Calculated properties

According to DFT (r2SCAN), CaGeN (P4/nmm, No. 129) has a shear modulus of 57 GPa and a Young's modulus of 141 GPa.
At the DFT (r2SCAN) level, the barium iron oxide Ba2FeO4 (P2_1/c, No. 14) shows a largest atomic moment of 2.79 μB, a magnetisation of 0.00 T and a lead of parallel spins over the best other order of -9 meV per magnetic atom.